DFT results

With r2SCAN, we obtain for amorphous ZrO<sub>2</sub> covered by FeW (remark: a learned potential made the glass) a vacuum WF of the gate electrode with the dielectric removed of 4.374 eV and an unrelaxed work of separation of 3.075 J m⁻².
With r2SCAN+rVV10, we obtain for hexagonal AlTi<sub>4</sub>N<sub>3</sub>(0001)/orthorhombic YF<sub>3</sub>(010) (remark: this method failed a lab check: work of separation) a work of separation of 0.93 J m⁻².
With r2SCAN with HSE06 band edges, we obtain for amorphous ZrO<sub>2</sub> covered by Ga<sub>3</sub>Co (remark: a learned potential made the glass; doubtful) a hole injection barrier of 3.938 eV.
Calculations on Se_Si substitutional impurity at the NiSi<sub>2</sub>(001)∥Si(001) interface (1.69×10¹⁴/cm²) with r2SCAN (remark: a lone dopant may differ; an idealized interface; this method failed its lab check) yield an electron Schottky barrier height of 0.19 eV and a barrier height for hole injection from the contact of 0.59 eV.
Calculations on tetragonal CuGaSe<sub>2</sub>(101)/cubic GeTe(110) with r2SCAN+rVV10 yield a work of separation of 0.57 J m⁻², a shortest interatomic distance across the interface of 2.40 Å and an interface dipole potential of -0.02 eV.
With r2SCAN+rVV10 with HSE06 band edges, we obtain for the hexagonal MoS<sub>2</sub>(0001)/4H SiC(0001)A heterojunction (remark: this method missed its lab check) a conduction band offset of the film with respect to the substrate of -0.87 eV.
Calculations on tetragonal W<sub>5</sub>Si<sub>3</sub>(100)/orthorhombic RuSb<sub>2</sub>(101) with r2SCAN+rVV10 yield a shortest interatomic distance across the interface of 2.35 Å and an interface dipole potential of -0.25 eV.
With r2SCAN+rVV10 with dielectric-dependent hybrid r2SCAN band edges, we obtain for the cubic ZnTe(100)/cubic InAs(100) heterojunction, lattice match 3 a valence band offset of the film with respect to the substrate of 0.04 eV.
With r2SCAN+rVV10, we obtain for hexagonal ZrB<sub>2</sub>(0001)/tetragonal FePt(101) a work of separation of 4.88 J m⁻², a shortest interatomic distance across the interface of 2.72 Å and a CPD of -0.05 eV.
Calculations on an amorphous Ta<sub>2</sub>Ti<sub>2</sub>O<sub>9</sub> gate dielectric on ML MoS<sub>2</sub> with dielectric-dependent PBE0 (remark: a learned potential made the glass; this method failed its lab check) yield a calculated insulator bandgap E<sub>g</sub> of 5.152 eV.
Calculations on monolayer InSe stacked on monolayer SiH with r2SCAN+rVV10 with HSE06 band edges (remark: this method failed a lab check: barrier for holes) yield a valence band offset of the bottom layer with respect to the top layer of 0.909 eV.
Calculations on cubic NbN(100)/cubic BeS(100) with r2SCAN+rVV10 (remark: this method failed a lab check: work of separation) yield a work of separation of 1.46 J m⁻².
Calculations on amorphous Al<sub>2</sub>O<sub>3</sub> covered by largely disordered AlPt with r2SCAN (remark: a learned potential made the glass) yield a vacuum WF of the gate electrode with the dielectric removed of 4.397 eV and an unrelaxed work of separation of 2.692 J m⁻².
Calculations on amorphous Ti0.9Ta0.1O2.05 on monolayer MoSe2 with dielectric-dependent PBE0 (remark: a learned potential made the glass; this method failed its lab check) yield a calculated insulator bandgap E<sub>g</sub> of 4.654 eV.
Calculations on P-4m2 Si3Ge(112) [diamond structure (110)] on I-42d ZnGeAs2(110) with r2SCAN+rVV10 (remark: not checked against measurements) yield a valence band offset of the film with respect to the substrate of -0.07 eV and a conduction band offset of the film with respect to the substrate of -0.21 eV.
With r2SCAN, we obtain for a ScSb contact to SiGe(110) an interface energy of 0.11 J m⁻².